Calculations on Mg7S2Se2Te3 (C2/m) with r2SCAN meta-GGA (remark: doubtful) yield an electron effective mass m* of 0.28 m_0.
Calculations on Al3Ga2P2As3 (R3m) with GGA-PBEsol yield an electron effective mass m* of 0.34 m_0.
Calculations on Ta2CaO6 (P4/mmm) with MS2 (remark: doubtful) yield an electron effective mass m* of 0.41 m_0.
Calculations on Zr2HfS6 (C2/m) with GGA-PBEsol yield an electron effective mass m* of 0.52 m_0.
Calculations on Cd3PbSeS3 (Cm) with r2SCAN meta-GGA yield an electron effective mass m* of 0.49 m_0.
With r2SCAN meta-GGA, we obtain for ZnAgSO4F (C2/c) an electron effective mass m* of 0.45 m_0.
With r2SCAN meta-GGA, we obtain for Cs3Fr3H2Br4 (C2/m) an electron effective mass m* of 0.47 m_0.
With r2SCAN meta-GGA, we obtain for YBiO4 (C2/c) an electron effective mass m* of 0.36 m_0.
With AM05, we obtain for Au2Ca5O8 (I4/mmm) an electron effective mass m* of 0.55 m_0.
Calculations on ScCd3AlO6 (R3m) with HSE06 hybrid DFT yield an electron effective mass m* of 0.36 m_0.
With DFT-LDA, we obtain for PdKCsH2 (I4mm) an electron effective mass m* of 0.33 m_0.
With HSE06 hybrid DFT, we obtain for Pb4S2SeTe (P4mm) an electron effective mass m* of 0.72 m_0.
With GGA-PBEsol, we obtain for Ra4SbP3H4 (R3m) an electron effective mass m* of 0.52 m_0.
With r2SCAN+D3(BJ), we obtain for Be2Ge2PAs3 (C2) an electron effective mass m* of 0.32 m_0.
With GGA-PBEsol, we obtain for SnCsTe3 (P-1) an electron effective mass m* of 0.57 m_0.
With r2SCAN meta-GGA, we obtain for Na2TaNbO6 (Imm2) an electron effective mass m* of 0.49 m_0.
With vdW-DF, we obtain for Al4InN5 (R-3m) an electron effective mass m* of 0.53 m_0.
With GGA-PBEsol, we obtain for LaAlTa2O8 (Imm2) an electron effective mass m* of 1.25 m_0.
Calculations on Mg4TeS3 (P-43m) with AM05 yield an electron effective mass m* of 0.30 m_0.
With TASK, we obtain for Zn3BeMg2Te6 (P3m1) an electron effective mass m* of 0.20 m_0.
Calculations on Cu2ZnSiO4 (C2/m) with vdW-DF yield an electron effective mass m* of 0.47 m_0.
Calculations on Ac4N2O2BrCl (C222) with r2SCAN+D3(BJ)-ATM yield an electron effective mass m* of 0.39 m_0.
With SCAN, we obtain for ZnP2 (I4122) an electron effective mass m* of 0.27 m_0.
With r2SCAN meta-GGA, we obtain for AcAg2BSe4 (I222) an electron effective mass m* of 0.48 m_0.
With DFT-LDA, we obtain for NbAl2KO6 (C2/m) (remark: doubtful) an electron effective mass m* of 1.80 m_0.
Calculations on RbBaSb (P63/mmc) with r2SCAN meta-GGA yield an electron effective mass m* of 0.30 m_0.
Calculations on Al4SrBaO8 (P-31m) with GGA-PBEsol yield an electron effective mass m* of 0.39 m_0.
With HLE17, we obtain for HfBaAs2O8 (C2/m) (remark: doubtful) an electron effective mass m* of 1.00 m_0.
With DFT-LDA, we obtain for K3La2YTe6 (C2/m) (remark: doubtful) an electron effective mass m* of 0.45 m_0.
With DFT-LDA, we obtain for Mg6SeS5 (P-62m) an electron effective mass m* of 0.40 m_0.
Calculations on Sn2TeSe2S4 (C2) with r2SCAN+D3(BJ) yield an electron effective mass m* of 0.52 m_0.
With r2SCAN meta-GGA, we obtain for NaAsS2 (C2/c) an electron effective mass m* of 0.40 m_0.